Crystal & Symmetry & System & Theory & Remark & Work function φ [eV] & experiment \\
\hline
Nb2W3S5Se5 & Cm & sheet, 2 layers & DFT-r2SCAN & doubtful & 5.50 & - \\
MoPI & P63mc & sheet, 2 layers & DFT (LDA) & doubtful & 3.52 & - \\
tetragonal Na$_6$PbO$_5$(100) surface & I4mm & slab thickness = 3.9 Å & DFT-PBE & - & 3.52 & - \\
Th2SiGe & Pmc21 & (010) surface, 17.6 Å film & r2SCAN+rVV10 & - & 3.45 & - \\
tetragonal CuSnO$_2$ & P4mm & two-dimensional structure, 2L & PBE+D3(BJ) & - & 5.09 & - \\
tetragonal MnFeAl$_2$(110) surface & P4/mmm & slab thickness = 8.1 Å & DFT-PBEsol & - & 4.67 & - \\
TiAl2 & Cmmm & (010) surface, 18.1 Å film & DFT-PBEsol & - & 4.33 & - \\
orthorhombic Li$_2$Mg(100) surface & Cmcm & slab thickness = 9.8 Å & DFT-PBE & - & 3.50 & - \\
orthorhombic Hf$_2$ZrTi$_2$N$_5$(010) surface & Imm2 & slab thickness = 4.4 Å & DFT (LDA) & - & 2.51 & - \\
rutile VO$_2$(100) surface & - & slab thickness = 4.5 Å & DFT-PBEsol & - & 5.43 & VO2 (P21/c): work function = 4.81 eV \\
tetragonal WGeSi(110) surface & I4mm & slab thickness = 11.5 Å & PW91 & - & 4.36 & - \\
PtNiSi2 & Pmn21 & (100) surface, 7.0 Å film & DFT-PBE & - & 4.68 & - \\